First-principles data

We ran r2SCAN with HSE06 band edges on Zn vacancy in defect chalcopyrite ZnGa2S4 (I-4) (remark: further charges may be stable) and found that its unpaired-electron count n$_{unp}$ at a net charge of +4 is 0.00, its unpaired-electron count n$_{unp}$ at a net charge of +3 is 1, its unpaired-electron count n$_{unp}$ at a net charge of +2 is 0.00, its unpaired-electron count n$_{unp}$ at a net charge of +1 is 1, its unpaired-electron count n$_{unp}$ at a net charge of 0 is 2 and its unpaired-electron count n$_{unp}$ at a net charge of -1 is 1.

When the (100) face of orthorhombic NiGe$_{2}$ (Cmce, no. 64) (2 Ge termination above Ni) is calculated with r²SCAN, the electron work function is 4.89 eV.